Q: What does B3LYP-D4/C-PCM with no outer waters give for aqueous [Pb(C2H3O2)2(H2O)] (roughly square pyramidal, singlet, ligand bound by 4 carboxyl O; ligand, in any protonation state: acetate)?
A: The highest normal-mode frequency (harmonic) is 3831 cm⁻¹.

Q: What does harmonic transition-state theory on rev-vdW-DF2 give for the SiCl4* → SiCl3* + Cl* elementary reaction on Si-terminated MnP-type RhSi ((011) facet, axes b < a < c) with an Rh precoverage of 20.2 per nm² (A = 1.58 nm²) (remark: this method missed its lab check on clean surfaces' barriers; the saddle is mainly another motion than the bond's breaking; may be too fast, as any rise to the separated fragments isn't counted)?
A: The decadic logarithm of the forward rate coefficient in s⁻¹ at 200 °C is 11.2, the decadic logarithm of the forward rate coefficient in s⁻¹ at 300 °C is 11.4, the decadic logarithm of the forward rate coefficient in s⁻¹ at 400 °C is 11.6 and the log10 of the reactive sticking coefficient at 300 °C is 0.0.

Q: What does r2SCAN ΔSCF on r2SCAN+rVV10 geometries give for a surface O atom (bonded to 2 Hf, and to Si of the adsorbate; 0.1 Å above the adsorbate-free surface's top heavy atom) beside reacted SiBr4 (split into Br3Si (on Hf and O) and Br (on Hf)) on pristine monoclinic HfO2(-111) (at a coverage of 0.76/nm²) (remark: its lab check passed, but had no case like this; other products may be lower)?
A: The binding energy Eb of the oxygen 1s level with respect to the vacuum level of the surface without adsorbates (calibrated to one measured line) is 536.97 eV, the O 1s relative binding energy (substrate line set to zero) is 1.48 eV, the initial-state component of the O 1s binding energy shift with respect to the substrate line is 0.86 eV and the final-state component of the O 1s CLS (referenced to the substrate line) is 0.62 eV.

Q: What does r2SCAN give for Ir at the Nb position in NbAl3 (niobium trialuminide) (space group I4/mmm, tetragonal) (chemical potentials bounded by the elemental phases or spontaneous vacancy formation, competing compounds not considered) (remark: not checked against measurements)?
A: The defect formation energy of dissolved Ir, Nb-rich chemical potentials, bulk Ir reference is 0.62 eV and the defect formation energy of dissolved Ir, Al-rich chemical potentials, bulk Ir reference is -1.30 eV.

Task: estimate the G0W0@ωB97X-D3(BJ)//ωB97X-D3(BJ) result for gaseous Pb(OH)3 (name: trihydroxolead) (remark: not checked against measurements).
Answer: negative of the energy of occupied level 13 relative to vacuum, counted from the highest, degenerate levels grouped 30.3 eV

Task: estimate the HSE06 result for an O vacancy with added 2 H near the interface of amorphous ZrO2 on amorphous Al2O3 (0.1 Å into the amorphous Al2O3 from interface 1) (remark: one site in one model; the passivant doesn't stay bonded at the defect; includes a wider rearrangement of the stack; this method missed its lab check).
Answer: Fermi level above the amorphous ZrO2 VBM at which charge states +4 and +2 have equal formation energy 3.19 eV

Task: estimate the rev-vdW-DF2 result for the band of the antisymmetric C-H stretch of CH2 bonded to C and Ir (one mode per cell) at the reacting site before the step ZnEt* → Zn* + Et* (earlier: ZnEt2 dissociates at its bond to Et) on clean Ir(111) (simulation cell of 1.0 nm²).
Answer: ⟨d⟩ of the stretching bonds 1.103 Å

Q: What does HSE06-D3(BJ)//r2SCAN+rVV10 give for the etch step (*C)2(*CF)CF + F(g) → (*C)2CF2 + *CF• (F• breaking the C-C dimer bond) on diamond(100)-2×1 with two F per surface dimer, one on each atom (cell area 1.01 nm²) (remark: this method missed its lab check on barriers; semilocal DFT tends to lower or remove radicals' barriers)?
A: The activation energy from the adsorbed state is 2.82 eV, the TS energy relative to separated reactants is 2.80 eV and the reverse activation barrier, Ea,rev is 1.30 eV.

Q: What does r2SCAN+rVV10 give for a bilayer of WSiGeN4 (N-Ge-N-W-N-Si-N from the bottom) on WSi2N4 with its upper layer shifted 7/12 of the cell's long diagonal from AbBcBbA AcCbCcA stacking (sites lettered from the bottom, anions in capitals, strained to a common lattice, AbBcBbA BaAcAaB is at 1/3) (remark: not checked against measurements)?
A: The energy relative to the AbBcBbA BaAcAaB stacking is 40.89 meV per unit cell, the vertical separation between the closest atomic planes of neighboring layers is 3.041 Å and the change in electrostatic potential from the bottom vacuum to the top vacuum is 538.7 mV.

Q: What does HSE06-D3(BJ)//r2SCAN+rVV10 give for the ligand transfer F* + SOCl2 → Cl* + SOFCl, which hands Cl to a top Si atom (originally bonded to 3 O and 1 F) on F-covered amorphous SiO2 (4.1 F atoms/nm²) (cell area 1.45 nm²) (remark: r2SCAN+rVV10 missed its lab check on barriers; one patch of a glass that a learned potential made; the surface is metastable, as it has a lower form)?
A: The activation energy from the adsorbed state is 2.55 eV, the TS energy relative to separated reactants is 1.99 eV, the reverse barrier height referenced to the adsorbed products is 1.93 eV and the overall barrier height with desorption, max(Ej − Ei) for state j after state i is 2.55 eV.

Task: estimate the RPBE on r2SCAN geometries result for a Mn substitutional in W (wolfram) (space group Pm-3n, cubic) (most stable of the symmetry-inequivalent sites) (remark: not checked against measurements).
Answer: dissolution energy of Mn, referenced to bulk Mn 0.24 eV

Q: What does RPBE on r2SCAN geometries give for solute In atoms in CoSi2 (cobalt disilicide) (space group Fm-3m, cubic) (chemical potentials bounded by the elemental phases or spontaneous vacancy formation, competing compounds not considered) (remark: the same calculation in r2SCAN missed its lab check; may not be converged with the cell's size; this route is in doubt)?
A: The Q (V_Si mechanism, equilibrium, Co-rich, from the most stable site) is 2.35 eV and the equilibrium Ea for Si-vacancy-assisted diffusion from the ground-state site, Si-rich is 2.97 eV.

Task: estimate the B3LYP-D4/C-PCM result for the second transition state in the aqueous cleavage of the Si-C bond of Si(OH)2F-CH3 (a cluster model of a low-k organosilicate) by water (helped by ethylenediamine) (3 further explicit waters, etchant at 1 mol/L, associative path; at this point: Si-C breaks and 2 H transfers).
Answer: Si–C distance to the leaving group 2.640 Å and imaginary-mode frequency νi (magnitude) 936 cm⁻¹

Task: estimate the HISS result for Al on Si's site with added H near the interface of nitrided SiO2 on the polar faces of 4H-SiC (interface 1 of nitrided SiO2 on Si-face 4H-SiC (0001), 0.5 Å into the 4H-SiC) (remark: one site in one model; its depth differs with its charge; the same calculation in HSE06 missed its lab check).
Answer: ε(0/-2) − E_VBM, 4H-SiC 2.69 eV

Task: estimate the r2SCAN+rVV10 result for vacancy-compensated Ca-doped Pca2₁ Hf0.5Zr0.5O2, Ca on 6.25% of cation sites and vacancies on 3.12% of O sites (epitaxially strained to the (111) plane of the polar phase at -2% biaxial strain, in its own lowest-energy orientation, single Hf15Zr15Ca2O62 SQS) (remark: not checked against measurements).
Answer: energy difference from the polar Pca2_1 film, E − E_film(Pca2_1) 0.0 meV per formula unit

Q: What does PBEsol give for a cluster of 4 Nb atoms on the bare TiC(100) surface (no reaction with the surface) (remark: the same calculation in r2SCAN+rVV10 missed its lab check; the heaped form may be barely stable, or a saddle)?
A: The energy change on going from the flat-lying to the heaped or upright form is 2.87 eV.